Calculated properties

PBEsol gives perovskite-phase CaTiO3 with La occupying 1 of the Ca sites and Al occupying 1 of the Ti sites in 8 formula units (one special quasirandom structure, stress-free, space group P1, pseudo-cubic axes ordered a ≤ b ≤ c) (remark: the same calculation in r2SCAN+rVV10 missed its lab check; the cell is polar, so this may be a frozen ferroelectric's response) a wavenumber of the soft transverse optical phonon polarised along a of 45 cm-1, a frequency of the b-polarised soft phonon of 45 cm-1, a soft-mode frequency ω_s in the c direction of 90 cm-1, a proportion of the ionic dielectric response along a arising from the soft phonon of 0.10, a soft-mode share of the b-axis lattice permittivity of 0.70 and a relative weight of the soft mode in the phonon part of the permittivity (E ∥ c) of 0.21.
r2SCAN+rVV10 predicts that a Cl atom (bonded to Ta) of intact adsorbed TaCl5 on β-Si3N4(0001) slab terminated by 6.0 NH2 and 6.0 NH per square nanometer of surface (adsorption density 0.67 nm⁻²) (remark: a bond of the surface opens) has a Cl–Ta bond length of 2.36 Å and a height relative to the topmost heavy atom of the surface before adsorption of 4.4 Å.
r2SCAN with semicore states predicts that an O atom (bonded to 1 In and 3 Zn at 1.97 to 2.20 Å) in amorphous In-Ga-Zn oxide (In:Ga:Zn = 1:1:4) (defect-free, quenched sample 1) (remark: such values missed their lab check; a learned potential made the glass) has a NQCC C_Q for ¹⁷O of 3.31 MHz.
transition-state theory on HSE06-D3(BJ)//r2SCAN+rVV10 gives HfI4 adsorbed on a full inhibitor layer of butanethiol (bound by BuSH + OH* → C4H9S* + H2O; 3.3 per nm²), less one molecule per cell, on a-HfO2 (6.7 OH/nm²) (1.19 nm² periodic slab, gas held at 10 Pa) (remark: not checked against measurements; one patch of a glass that a learned potential made; with estimated vibrations) a log10 θ_mol,eq (fractional, non-reactive) at 250 °C of 0.0.
r2SCAN predicts that interstitially incorporated Mo in H-containing amorphous SiOCN (11% H) (in the +2 charge state, mean over the most stable site of each cell) (remark: the glass is a bond-switching model) has an electrons lost by Mo according to Bader charge analysis of 1.59 e and a total spin moment of the cell of 4 Bohr magnetons.
r2SCAN on r2SCAN+rVV10 geometries predicts that Fe in place of Ti at the 180° domain wall on (100) in tetragonal PbTiO3 (with a and b clamped to SrTiO3, charge -1, defect at (0.5, 0.5, 0.5) of the non-polar parent's cell, one defect per 65 Å² of wall, wall moving held flat) (remark: not checked against measurements) has a barrier to domain-wall motion in the defect-free reference, same wall area of 0.330 eV.
r2SCAN+rVV10//rev-vdW-DF2 gives acac_ad + HCOOH_ad → Hacac_ad + HCOO_ad on the (10-15) surface of Ru (Hacac: acetylacetone (enol), acac: acetylacetonate) (remark: not checked against measurements) an energy change of the surface reaction, each species adsorbed on its own of -0.66 eV.
transition-state theory on PBEsol with r2SCAN+rVV10's prefactor predicts that an isolated Cu adatom on Ta(110) with 25% Sn in the top layer (remark: not checked against measurements; the added element's arrangement is assumed; the prefactor is assumed, and may be tenfold off) has a k_ex per path, adatom ↔ surface atom (T = 25 °C) of 6.8e-07 s⁻¹, a k_ex per path, adatom ↔ surface atom (T = 100 °C) of 0.0035 s⁻¹, a k_ex per path, adatom ↔ surface atom (T = 250 °C) of 60 s⁻¹ and a k_ex per path, adatom ↔ surface atom (T = 400 °C) of 13000 s⁻¹.
B2GP-PLYP-D3(BJ)//ωB97X-D3(BJ) gives gaseous Ir(EtCp)2 (name: bis(ethylcyclopentadienyl)iridium) (remark: not checked against measurements) an IP_vert of 4.35 eV, an adiabatic ionization potential of 3.67 eV, an adiabatic electron affinity (EA_a) of 0.66 eV and a VDE (anion) of 1.46 eV.
r2SCAN + harmonic transition-state theory predicts that F migration by the interstitial mechanism in Rh (Fm-3m) (remark: not checked against measurements; most of the impurity would be trapped at vacancies, so a measured diffusivity would be lower) has a log10 of the diffusion coefficient in m²/s at 100 °C of -20.5, a log10 of the diffusion coefficient in m²/s at 400 °C of -14.4, a log10 of the diffusion coefficient in m²/s at 800 °C of -11.6, an apparent activation energy of the diffusion coefficient at 400 °C of 1.02 eV and a log₁₀ of the diffusivity prefactor in m²/s at 400 °C of -6.8.
r2SCAN predicts that an O atom (bonded to 2 In and 1 Zn; 3.36 Å from the defect) at an O vacancy (charge 0; the missing O was bonded to 2 In and 1 Ga; nearest metals In at 1.7 Å, Ga at 1.7 Å, In at 1.8 Å, Zn at 3.4 Å and In at 3.8 Å) in a-InGaZnO4 (low density, 4.75 g/cc) (remark: such values missed their lab check; a learned potential made the glass) has a NQCC C_Q for ¹⁷O of 3.18 MHz and an EFG asymmetry parameter η of 0.89.
optB88-vdW//rev-vdW-DF2 gives the reaction Ir(EtCp)(cod)(g) + AlI3(g) + 9/2 H2(g) → IrAl(s) + 15/2 C2H4(g) + 3/2 I2(g) (cod: 1,5-cyclooctadiene) (remark: this method missed its lab check, putting depositions too far uphill) an electronic energy of reaction of 2.98 eV, a ΔG at 200 °C with each gas at 1 bar of 0.45 eV, a ΔG at 300 °C with each gas at 1 bar of -0.14 eV and a ΔG at 400 °C with each gas at 1 bar of -0.71 eV.
LAK on r2SCAN geometries predicts that a Ga atom (bonded to 4 O; 2.80 Å from the defect) at interstitial H (charge +1; as a hydroxyl; nearest metals Zn at 2.4 Å, Zn at 2.5 Å, Zn at 2.5 Å, Zn at 2.6 Å and Zn at 2.6 Å) in amorphous Ga-Zn-O with Ga:Zn = 1:5 (remark: such values missed their lab check; a learned potential made the glass) has a quadrupole interaction constant C_Q of the ⁷¹Ga nucleus of 8.9 MHz.
PBEsol on rescaled r2SCAN geometries predicts that a free-standing 0.96 nm diameter [111] nanowire of RuAl (Pm-3m) (28 atoms per repeat, as Al14Ru14) (remark: not checked against measurements) has a formation energy per atom relative to the parent bulk crystal at 0 K of 0.965 eV atom⁻¹ and a (E − E_bulk)/A at 0 K (A the nominal surface area) of 2.80 J m⁻².
r2SCAN predicts that an In atom (neighbours O at 2.05, 2.14, 2.17, 2.32, 2.42 and 2.42 Å; nearest metal Zn at 3.19 Å; 2.65 Å from the defect) at interstitial H (charge +1; as a hydroxyl; nearest metals In at 2.6 Å, In at 2.7 Å, In at 2.7 Å, Zn at 2.8 Å and Ga at 3.2 Å) in amorphous In-Ga-Zn oxide (In:Ga:Zn = 2:1:1) (remark: such values missed their lab check, which had only other elements; a learned potential made the glass) has a ¹¹⁵In quadrupolar coupling constant C_Q of -327 MHz and an EFG asymmetry parameter η of 0.65.
PBEsol on r2SCAN geometries predicts that Si on Ti's site (0.4 Å outside the electrode's outer plane; nearest its centre are Si at 0.0 Å, O at 1.7 Å and N at 1.8 Å) in a stack of MIM structure with a monoclinic HfO2(010) dielectric, TiN(001) electrodes and 3.7 × 10¹⁴ cm⁻² of excess O (remark: atoms' shifts narrowly missed their lab check; one small model of the interface) has a defect-induced initial-state ΔE_B(Hf 4f) for one atom at a distance of 3.3 Å from the defect center of 0.08 eV, a defect-induced initial-state ΔE_B(Ti 2p) for one atom at a distance of 3.4 Å from the defect center of -0.11 eV and a defect-induced initial-state ΔE_B(O 1s) for one atom at a distance of 3.5 Å from the defect center of -0.01 eV.